Simulation summary

c-boron nitride, V(N)-H(i) associate, most stable geometry for each charge state / hybrid DFT (HSE06) (remark: not checked against measurements) / lowest principal value of the force dipole tensor at defect charge q = +1, Fermi level at the top of the valence band (positive when it dilates the crystal): 1.7 eV / middle principal elastic dipole moment at charge +1, Fermi level at VBM (sign convention: positive expands the crystal): 1.7 eV / largest principal elastic dipole component, q = +1, Fermi level referenced to and set at the VBM (positive sign for lattice dilation): 13.1 eV
C54 titanium disilicide (space group Fddd, orthorhombic), Mo(Ti) / RPBE (remark: not checked against measurements) / P_min, lowest principal value of the elastic dipole tensor Pij (P > 0 for expansion): -3.1 eV / intermediate eigenvalue of the elastic dipole tensor (positive for lattice expansion): -2.6 eV / largest principal value of the elastic dipole tensor (positive for lattice expansion): -2.3 eV
monoclinic zirconia (space group P21/c, monoclinic), Au(Zr), most stable geometry for each charge state / DFT (r2SCAN) (remark: not checked against measurements) / lowest principal value of the force dipole tensor at defect charge q = +1, Fermi level at the top of the valence band (positive when it dilates the crystal): -8.9 eV / middle principal elastic dipole moment at charge +1, Fermi level at VBM (sign convention: positive expands the crystal): 0.9 eV / largest principal elastic dipole component, q = +1, Fermi level referenced to and set at the VBM (positive sign for lattice dilation): 7.4 eV
wurtzite aluminum nitride, As(i), ground-state configuration along the migration path / hybrid DFT (HSE06) (remark: a rival form or path lies close; not checked against measurements) / lowest principal value of the force dipole tensor at defect charge q = -1, Fermi level at the top of the valence band (positive when it dilates the crystal): 23.7 eV / middle principal elastic dipole moment at charge -1, Fermi level at VBM (sign convention: positive expands the crystal): 34.4 eV / largest principal elastic dipole component, q = -1, Fermi level referenced to and set at the VBM (positive sign for lattice dilation): 37.5 eV
hexagonal La2O3 (space group P-3m1), interstitial H, in its lowest form at each charge / hybrid DFT (HSE06) (remark: not checked against measurements) / lowest principal value of the force dipole tensor at defect charge q = +1, Fermi level at the top of the valence band (positive when it dilates the crystal): 1.7 eV / middle principal elastic dipole moment at charge +1, Fermi level at VBM (sign convention: positive expands the crystal): 4.7 eV / largest principal elastic dipole component, q = +1, Fermi level referenced to and set at the VBM (positive sign for lattice dilation): 8.5 eV
ordered Hf0.5Zr0.5O2 (space group Pc, monoclinic), Zn(i), ordered alloy, at the energy minimum of the migration path / DFT-PBEsol (remark: a rival form or path lies close; not checked against measurements) / P_min (q = 0), lowest principal value of the elastic dipole tensor Pij (P > 0 for expansion): 11.1 eV / middle principal value of the elastic dipole tensor Pij at q = 0 (positive = expands the crystal): 15.8 eV / highest principal component of the elastic dipole tensor, P_max (charge state 0, positive for expansion of the host): 19.1 eV
monoclinic gallium oxide, Fe(i), ground-state configuration along the migration path / hybrid DFT (HSE06) (remark: a rival form or path lies close; the supercell may bias an open shell's anisotropy; not checked against measurements) / lowest principal value of the force dipole tensor at defect charge q = +3, Fermi level at the top of the valence band (positive when it dilates the crystal): 14.3 eV / middle principal elastic dipole moment at charge +3, Fermi level at VBM (sign convention: positive expands the crystal): 20.3 eV / largest principal elastic dipole component, q = +3, Fermi level referenced to and set at the VBM (positive sign for lattice dilation): 22.2 eV
3C-silicon carbide (space group F-43m, cubic), C(i), most stable geometry for each charge state / hybrid DFT (HSE06) (remark: the spin is unsure; not checked against measurements) / P_min (q = 0), lowest principal value of the elastic dipole tensor Pij (P > 0 for expansion): 14.2 eV / middle principal value of the elastic dipole tensor Pij at q = 0 (positive = expands the crystal): 14.2 eV / highest principal component of the elastic dipole tensor, P_max (charge state 0, positive for expansion of the host): 28.2 eV
zinc-blende Si0.5Ge0.5, Cr(Si), atomically ordered alloy, global-minimum geometry for each charge state q / hybrid DFT (HSE06) (remark: not checked against measurements) / lowest principal value of the force dipole tensor at defect charge q = -1, Fermi level at the top of the valence band (positive when it dilates the crystal): -0.3 eV / middle principal elastic dipole moment at charge -1, Fermi level at VBM (sign convention: positive expands the crystal): 0.5 eV / largest principal elastic dipole component, q = -1, Fermi level referenced to and set at the VBM (positive sign for lattice dilation): 8.9 eV
beta-silicon nitride, Ga(Si), most stable geometry for each charge state / DFT (r2SCAN) (remark: not checked against measurements) / lowest principal value of the force dipole tensor at defect charge q = -1, Fermi level at the top of the valence band (positive when it dilates the crystal): 8.5 eV / middle principal elastic dipole moment at charge -1, Fermi level at VBM (sign convention: positive expands the crystal): 11.3 eV / largest principal elastic dipole component, q = -1, Fermi level referenced to and set at the VBM (positive sign for lattice dilation): 11.9 eV
diamond cubic silicon (space group Fd-3m, cubic), Ge(Si)-N(Si) associate, most stable geometry for each charge state / DFT (r2SCAN) / lowest principal value of the force dipole tensor at defect charge q = -1, Fermi level at the top of the valence band (positive when it dilates the crystal): -18.8 eV / middle principal elastic dipole moment at charge -1, Fermi level at VBM (sign convention: positive expands the crystal): -18.8 eV / largest principal elastic dipole component, q = -1, Fermi level referenced to and set at the VBM (positive sign for lattice dilation): 1.9 eV
alpha-tungsten, H(i), ground-state configuration along the migration path / DFT-PBEsol (remark: this method missed its lab check) / P_min, lowest principal value of the elastic dipole tensor Pij (P > 0 for expansion): 5.1 eV / intermediate eigenvalue of the elastic dipole tensor (positive for lattice expansion): 5.5 eV / largest principal value of the elastic dipole tensor (positive for lattice expansion): 5.5 eV
HfO2 (space group Pca21), interstitial Br, in the lowest form on its migration path / hybrid DFT (HSE06) (remark: a rival form or path lies close; not checked against measurements) / lowest principal value of the force dipole tensor at defect charge q = +1, Fermi level at the top of the valence band (positive when it dilates the crystal): 15.9 eV / middle principal elastic dipole moment at charge +1, Fermi level at VBM (sign convention: positive expands the crystal): 31.0 eV / largest principal elastic dipole component, q = +1, Fermi level referenced to and set at the VBM (positive sign for lattice dilation): 34.1 eV
C (space group Fd-3m), interstitial B, in the lowest form on its migration path / DFT-PBEsol (remark: the same calculation in r2SCAN missed its lab check) / lowest principal value of the force dipole tensor at defect charge q = -1, Fermi level at the top of the valence band (positive when it dilates the crystal): 20.2 eV / middle principal elastic dipole moment at charge -1, Fermi level at VBM (sign convention: positive expands the crystal): 20.9 eV / largest principal elastic dipole component, q = -1, Fermi level referenced to and set at the VBM (positive sign for lattice dilation): 62.5 eV
IGZO (InGaZnO4) (space group P2/m, monoclinic), Al(Zn)-Li(Zn) associate, no cation disorder, lowest-energy defect geometry at each charge / DD-r2SCAN (remark: the supercell may bias an open shell's anisotropy; not checked against measurements) / lowest principal value of the force dipole tensor at defect charge q = +1, Fermi level at the top of the valence band (positive when it dilates the crystal): -9.6 eV / middle principal elastic dipole moment at charge +1, Fermi level at VBM (sign convention: positive expands the crystal): -7.3 eV / largest principal elastic dipole component, q = +1, Fermi level referenced to and set at the VBM (positive sign for lattice dilation): 0.2 eV
bixbyite indium oxide (space group Ia-3, cubic), Cu(In), most stable geometry for each charge state / HSEsol (remark: the supercell may bias an open shell's anisotropy; not checked against measurements) / lowest principal value of the force dipole tensor at defect charge q = -1, Fermi level at the top of the valence band (positive when it dilates the crystal): -7.0 eV / middle principal elastic dipole moment at charge -1, Fermi level at VBM (sign convention: positive expands the crystal): -3.1 eV / largest principal elastic dipole component, q = -1, Fermi level referenced to and set at the VBM (positive sign for lattice dilation): -0.8 eV